DFT results

3C-SiC, point defect Y_C, q = +3, with off-site relaxation of the yttrium atom by PBEsol (partly with r²SCAN force constants) + T-matrix (remark: not checked against measurements; the defect's scattering is probably a little low; a weak resonance can come from the cell's size; from a small supercell, whose images affect the defect strongly) => resonant phonon-scattering frequency 2.9 THz
interstitial N2 in a-Ga2O3, E_F = E_CBM, with respect to N2(g), site bordering a void, geometry at charge 0: N2 molecule, both N atoms without metal bonds by DFT-r2SCAN (remark: a learned potential made the glass; not checked against measurements; without dispersion; one site in one model) => formation energy (charge 0) 0.84 eV
zinc-blende AlAs (space group F-43m, no. 216), point defect Rh_Al by DFT-r2SCAN => distance from the Rh atom to its nearest neighbour, As (charge +2) 2.40 Å, displacement of the Rh atom from the lattice site (charge +2) 0.07 Å, distance from the Rh atom to its nearest neighbour, As (charge +1) 2.41 Å, displacement of the Rh atom from the lattice site (charge +1) 0.03 Å
dehydrated a-SiO2 (strained, exposed Si sites, 1.4 free OH nm⁻²), Si atom (bonded to 3 C and N) of intact adsorbed trimethyl(pyrrolidino)silane, coverage 0.69 × 10¹⁴ cm⁻² by PBEsol ΔSCF on r²SCAN+rVV10 geometries (remark: its lab check passed, but had no case like this; one small patch, and a learned potential made the glass; the surface is metastable, as it has a lower form) => core-level Si 2p3/2 binding energy (from the vacuum level of the adsorbate-free surface, calibrated to one measured line) 107.17 eV, core-level Si 2p3/2 binding-energy shift (relative to the substrate's own line) -1.40 eV
gas-phase reaction PH2(NHMe) → PH3 + HN=CH2 by r²SCAN-D4//PBE0-D3(BJ) (remark: not checked against measurements) => reaction enthalpy at 298 K 95.0 kJ/mol
the reaction cyclo[CH(O)CHCH2CH2CHCH]* + O* → cyclo[CH(O)CHCH2CHCHCH]* + OH* on Ir(211) by harmonic transition-state theory on r²SCAN+rVV10//rev-vdW-DF2 (remark: the same calculation in rev-vdW-DF2 missed its lab check on barriers) => log10 of the forward rate constant in s⁻¹ (200 °C, per site at unit coverages) -0.1, log10 of the forward rate constant in s⁻¹ (300 °C, per site at unit coverages) 2.1, log10 of the forward rate constant in s⁻¹ (400 °C, per site at unit coverages) 3.7, log10 of the backward rate constant in s⁻¹ (300 °C, per site at unit coverages) -3.0
isolated Sc atom on a suspended pristine GaS monolayer, where the atom settles on the sheet by r²SCAN+rVV10 (remark: this method missed its lab check) => distance from the sheet's mid-plane 4.14 Å
AsH3 adsorbed on the bare (110) facet of W, molecular adsorbate, areal density 0.88 nm⁻² by rev-vdW-DF2 (remark: at best metastable, as a reacted form is lower in r2SCAN+rVV10) => shortest bond from adsorbate As to surface W 2.61 Å
splitting of the silicon model compound SiH2(OH)-SiF3 at the Si-Si bond by the HF2⁻ anion in water, 3 extra explicit H2O, [etchant] = 1 M, associative pathway by LC-ωPBE-D3(BJ)/SMD//B3LYP-D4 (remark: this method missed its lab check; the change with temperature is unreliable) => log10 of the Eyring rate per bond in s⁻¹ (80 °C, 1 mol/L of etchant) 4.6
gaseous NbF2Cl, name: chlorodifluoroniobium by ωB97X-D3(BJ) => harmonic wavenumber (mode 1 of 6 in ascending order) 107 cm-1, harmonic wavenumber (mode 2 of 6 in ascending order) 115 cm-1, harmonic wavenumber (mode 3 of 6 in ascending order) 168 cm-1, harmonic wavenumber (mode 4 of 6 in ascending order) 417 cm-1, harmonic wavenumber (mode 5 of 6 in ascending order) 676 cm-1, harmonic wavenumber (mode 6 of 6 in ascending order) 682 cm-1
CoCl2(10-14), top Co atom (originally bonded to 5 Cl) carrying 1 CH3CN, in-plane supercell area: 1.49 nm2 by r²SCAN+rVV10 => Bader charge of the Co atom 1.27 e, total Bader charge of the ligands 0.06 e, outward displacement of the Co atom 0.35 Å, length of the Co atom's shortest bond to the surface 2.36 Å, number of the Co atom's remaining bonds to the surface 5
one excess Sb atom in hydrogenated a-SiCN at 39 at.% H, q = +3, ensemble mean over amorphous models, lowest-energy site in each by DFT-r2SCAN (remark: the glass is a bond-switching model) => Bader charge of Sb 1.51 e, net spin moment 0 μB
monoclinic HfO2 (space group P2_1/c, no. 14), (La_Hf + H_i) complex, charge +1, spin 1/2, about C1 symmetry, nucleus: O with 2 Hf at 2.05 to 2.10 Å, 1 O at 2.09 Å and 1 La at 2.34 Å, with the most spin by DD-PBE0 on HSE06 geometries => isotropic ¹⁷O hyperfine coupling a -55.1 MHz, axial ¹⁷O hyperfine coupling b (A∥ = a + 2b) -79.5 MHz, quadrupole coupling eQVzz/h of ¹⁷O -7.94 MHz, net spin on the atom (in its Voronoi cell) 0.479 electrons
reaction TiCpCl3* + Si* → TiCpCl2* + SiCl* on Si-terminated C54-TiSi2(111) by harmonic transition-state theory on RPBE//rev-vdW-DF2 (remark: the surface itself rearranges; the barrier may be too low, as DFT didn't follow the whole path; DFT didn't follow the whole path; the saddle is mainly another motion than the bond's breaking) => log10 of the forward rate constant in s⁻¹ (200 °C, per site at unit coverages) -1.5, log10 of the forward rate constant in s⁻¹ (300 °C, per site at unit coverages) 0.7, log10 of the forward rate constant in s⁻¹ (400 °C, per site at unit coverages) 2.3, log10 of the backward rate constant in s⁻¹ (300 °C, per site at unit coverages) 2.5
hydroxylated monoclinic ZrO2(-111), with 4.5 bridging OH per nm², surface Zr atom (bonded to 6 O, and to N of the adsorbate; 1.5 Å below the adsorbate-free surface's top heavy atom; one of 2 alike) beside the adsorbed product of the step O-H* + Zr(NEtMe)4 → O-Zr(NEtMe)3* + HNEtMe, coverage 0.75 per nm² by r²SCAN on r²SCAN+rVV10 geometries (remark: the product may have lower forms) => Bader charge of Zr (ground state) 2.64 e, Bader charge of Zr (with the core hole, counting its charge) 2.66 e, range of the initial-state Zr 3d5/2 shifts over the like atoms (highest less lowest) 0.20 eV
RhSi (space group Pnma), interstitial Si by DFT-r2SCAN (remark: this method missed its lab check on diffusion in compounds) => migration barrier (along b) 0.46 eV, activation energy of diffusion, formation plus migration (along b, stoichiometric crystal at 300 °C) 3.41 eV, migration barrier (along c) 0.46 eV, activation energy of diffusion, formation plus migration (along c, stoichiometric crystal at 300 °C) 3.41 eV